Computed values

| formula | symmetry | theory | remark | energy of mixing from K2WCl6 and K2WBr6 in the Fm-3m structure [meV/atom] |
|---|---|---|---|---|
| K2WBr5Cl | I4mm | DFT (PBE) | doubtful: the cell and its end members may not have kept one structure | 1.758 |